{"formula": "single Ag atom on freestanding monolayer 1H-WS₂ with one W and its six coordinating S atoms removed", "case": "where it lands", "xc": "r2SCAN+rVV10", "Bader charge of Ag [e]": -0.23, "atomic moment of silver by Hirshfeld analysis [μB]": 0.15, "total magnetic moment [μB]": 5, "closest Ag–W distance [Å]": 3.04}
{"formula": "cadmium telluride", "sg": "F4̄3m", "case": "Ag replacing Cd at the coherent twin interface with (111) twin plane, a rotation twin, charge -1", "xc": "r2SCAN", "QTAIM charge of Ag in the site adjacent to the fault plane [e]": 0.16, "nearest-neighbor distance of Ag on the site nearest the fault plane [Å]": 2.792, "net atomic charge of Ag from Bader analysis, far from the fault [e]": 0.16, "Ag nearest-neighbour distance far from the fault plane [Å]": 2.79}
{"formula": "one Ag atom on a free-standing 1H-TaS₂ monolayer with a top-bottom S vacancy pair at the closest possible separation", "case": "where it lands", "xc": "rev-vdW-DF2", "Bader charge of Ag [e]": -0.09, "atomic moment of silver by Hirshfeld analysis [μB]": 0.03, "total magnetic moment [μB]": 1.25, "closest Ag–Ta distance [Å]": 2.84}
{"formula": "one Ag atom on free-standing monolayer 1H-MoS2 with a vacancy of one Mo and three of its S neighbours (cut from the upper face)", "case": "where it lands from below", "xc": "r2SCAN+rVV10", "Bader charge of Ag [e]": 0.26, "atomic moment of silver by Hirshfeld analysis [μB]": 0.03, "total magnetic moment [μB]": 1, "closest Ag–S distance [Å]": 2.63, "closest Ag–Mo distance [Å]": 2.79}
{"formula": "nickel monosilicide", "sg": "Pnma", "case": "Ag substitutional on Ni", "xc": "r2SCAN", "Bader charge on Ag [e]": -0.46, "Ag magnetic moment [μB]": 0.0, "relaxation volume [Å^3]": 9.4, "nearest Ag–Si separation [Å]": 2.41, "nearest Ag–Ni separation [Å]": 2.66}
{"formula": "niobium metal", "sg": "Im3̄m", "case": "Nb-site Ag at the energy barrier top for 1/2[11̄1] shear on (110)", "xc": "r2SCAN", "QTAIM charge of Ag in the site adjacent to the fault plane [e]": -1.05, "nearest-neighbor distance of Ag on the site nearest the fault plane [Å]": 2.84, "net atomic charge of Ag from Bader analysis, far from the fault [e]": -1.09, "Ag nearest-neighbour distance far from the fault plane [Å]": 2.911, "relaxation volume Ω_rel in the bulk-like region distant from the fault [Å^3]": -1.1}
{"formula": "single Ag adatom on a free-standing h-BN monolayer containing a single N vacancy", "case": "where it lands from below", "xc": "r2SCAN+rVV10", "Bader charge of Ag [e]": -0.13, "atomic moment of silver by Hirshfeld analysis [μB]": 0.00, "total magnetic moment [μB]": 0, "closest Ag–B distance [Å]": 2.13}
{"formula": "rhenium", "sg": "P6₃/mmc", "case": "Ag_Re at the (0001) I2 stacking fault", "xc": "r2SCAN", "QTAIM charge of Ag in the site adjacent to the fault plane [e]": -0.28, "nearest-neighbor distance of Ag on the site nearest the fault plane [Å]": 2.774, "net atomic charge of Ag from Bader analysis, far from the fault [e]": -0.33, "Ag nearest-neighbour distance far from the fault plane [Å]": 2.758, "relaxation volume Ω_rel in the bulk-like region distant from the fault [Å^3]": 1.0}
{"formula": "Ag atom inserted into amorphous Na₂Si₂O₅", "case": "charge -1, mean over cells' lowest sites", "xc": "r2SCAN", "remark": "a learned potential made the glass", "Bader charge of Ag [e]": -0.57, "total magnetic moment [μB]": 0}
{"formula": "Ti₂CN", "sg": "I4₁/amd", "case": "Ag substitutional on N, an ordered alloy", "xc": "r2SCAN", "Bader charge on Ag [e]": -0.63, "Ag magnetic moment [μB]": 0.0, "relaxation volume [Å^3]": 16.5, "nearest Ag–Ti separation [Å]": 2.41, "nearest Ag–C separation [Å]": 3.02, "nearest Ag–N separation [Å]": 3.04}
{"formula": "molybdenum disilicide", "sg": "I4/mmm", "case": "Ag substitutional on Mo", "xc": "r2SCAN", "Bader charge on Ag [e]": -0.27, "Ag magnetic moment [μB]": 0.0, "relaxation volume [Å^3]": 5.9, "nearest Ag–Si separation [Å]": 2.67, "nearest Ag–Mo separation [Å]": 3.21}
{"formula": "tungsten disilicide", "sg": "I4/mmm", "case": "Ag substitutional on Si", "xc": "r2SCAN", "Bader charge on Ag [e]": -0.42, "Ag magnetic moment [μB]": 0.0, "relaxation volume [Å^3]": 6.7, "nearest Ag–Si separation [Å]": 2.57, "nearest Ag–W separation [Å]": 2.70}